- molybdenum disulfide (P-6m2, No. 187): HSE06 with spin-orbit coupling HSE06+SOC band gap 1.73 eV, HSE06 spin splitting at the valence band maximum 0.000 meV, HSE06 linear spin-splitting constant α_VBM 0.00 eV Å, Rashba-like share of the spin pattern at the top of the valence band (HSE06 hybrid functional) 0.00 %, conduction-band-edge spin splitting calculated with HSE06 18 meV, ΔE_valley (VBM, HSE06) 0.000 meV
- K2AuBi (Cmcm, No. 63): HSE06 with spin-orbit coupling HSE06+SOC band gap 1.28 eV, HSE06 spin splitting at the valence band maximum 0.000 meV, HSE06 linear spin-splitting constant α_VBM 0.00 eV Å, Rashba-like share of the spin pattern at the top of the valence band (HSE06 hybrid functional) 0.00 %, conduction-band-edge spin splitting calculated with HSE06 0.000 meV, HSE06 k-linear spin-splitting coefficient at the CBM 0.00 eV Å
- Cs2AuBi (Cmcm, No. 63): HSE06 with spin-orbit coupling HSE06+SOC band gap 1.28 eV, HSE06 spin splitting at the valence band maximum 0.000 meV, HSE06 linear spin-splitting constant α_VBM 0.00 eV Å, Rashba-like share of the spin pattern at the top of the valence band (HSE06 hybrid functional) 0.00 %, conduction-band-edge spin splitting calculated with HSE06 0.000 meV, HSE06 k-linear spin-splitting coefficient at the CBM 0.00 eV Å
- TeF4 (P212121): HSE06 with spin-orbit coupling HSE06+SOC band gap 5.71 eV, HSE06 spin splitting at the valence band maximum 12 meV, conduction-band-edge spin splitting calculated with HSE06 54 meV, HSE06 conduction-band-edge Rashba constant 0.27 eV Å, proportion of conduction band edge spin polarization along one axis, HSE06 hybrid functional 100 %, overall single-axis fraction of the CBM spin texture (HSE06) 100 %